Q: What does r²SCAN+rVV10 give for monoclinic BaMgSnTe3 (barium magnesium tin telluride) [P21/m]?
A: The stiffness matrix element C46 is -1.8 GPa.

Q: What does r2SCAN give for orthorhombic Sr-Ag-Zn compound Sr2Ag5Zn5 [Pmmm]?
A: The stiffness matrix element C44 is 28.1 GPa, the stiffness matrix element C55 is 27.8 GPa and the stiffness matrix element C66 is 27.4 GPa.

Q: What does r²SCAN+rVV10 give for hexagonal Ba4Ge3S9Cl2 [P63]?
A: The stiffness matrix element C11 is 46.9 GPa, the stiffness matrix element C12 is 19.6 GPa, the stiffness matrix element C13 is 17.5 GPa, the stiffness matrix element C33 is 57.7 GPa and the stiffness matrix element C44 is 10.6 GPa.

Q: What does r2SCAN give for Zr4Ni3Pt [Pmm2]?
A: The stiffness matrix element C11 is 200 GPa, the stiffness matrix element C12 is 139 GPa, the stiffness matrix element C13 is 109 GPa, the stiffness matrix element C22 is 224 GPa, the stiffness matrix element C23 is 128 GPa and the stiffness matrix element C33 is 223 GPa.

Task: estimate the r2SCAN result for orthorhombic Sr-Pt compound SrPt [Cmcm].
Answer: stiffness matrix element C44 33.1 GPa, stiffness matrix element C55 29.1 GPa and stiffness matrix element C66 25.9 GPa

Task: estimate the r²SCAN+rVV10 result for hexagonal K6Na3AlSb4 (potassium sodium aluminum antimonide) [P63/mmc].
Answer: stiffness matrix element C11 38.1 GPa, stiffness matrix element C12 11.9 GPa, stiffness matrix element C13 10.4 GPa, stiffness matrix element C33 38.5 GPa and stiffness matrix element C44 10.6 GPa

Q: What does r2SCAN give for rhombohedral Hf-Cu-Zn compound Hf2CuZn16 [R3m]?
A: The stiffness matrix element C11 is 210 GPa, the stiffness matrix element C12 is 76.7 GPa, the stiffness matrix element C13 is 64.6 GPa, the stiffness matrix element C33 is 207 GPa, the stiffness matrix element C44 is 66.4 GPa and the stiffness matrix element C14 is -2.5 GPa.

Q: What does r2SCAN give for tetragonal Mo-Rh-Zn compound MoRh3Zn2 [P4/mmm]?
A: The stiffness matrix element C11 is 362 GPa, the stiffness matrix element C12 is 128 GPa, the stiffness matrix element C13 is 193 GPa, the stiffness matrix element C33 is 254 GPa, the stiffness matrix element C44 is 138 GPa and the stiffness matrix element C66 is 98.3 GPa.

Q: What does r²SCAN+rVV10 give for La6GeAs2Te3 [C2/m]?
A: The stiffness matrix element C11 is 144 GPa, the stiffness matrix element C12 is 20.5 GPa, the stiffness matrix element C13 is 26.4 GPa, the stiffness matrix element C22 is 111 GPa, the stiffness matrix element C23 is 60.9 GPa and the stiffness matrix element C33 is 103 GPa.

Task: estimate the r²SCAN+rVV10 result for C16H12N2O [P1].
Answer: stiffness matrix element C45 1.7 GPa, stiffness matrix element C46 -1.1 GPa and stiffness matrix element C56 0.3 GPa

Task: estimate the r2SCAN result for CaAu2Sn2 [C2/m].
Answer: stiffness matrix element C46 -2.5 GPa

Task: estimate the r2SCAN result for monoclinic LuCOB (Ca4LuO(BO3)3) [Cm].
Answer: stiffness matrix element C46 6.5 GPa